| formula | space group | system | method | remark | substitution energy [eV] |
|---|---|---|---|---|---|
| LaFeSi2 | Cmcm | arsenic on the silicon site (5-fold site), 1 of 16 replaced | GGA-PBEsol | - | -0.07 |
| In3Ga2N5 | Cm | sulfur on the nitrogen site (site 2 of 5), 1 of 15 replaced | HSE06 hybrid DFT | doubtful: it includes the strain energy of another functional's geometry | 0.58 |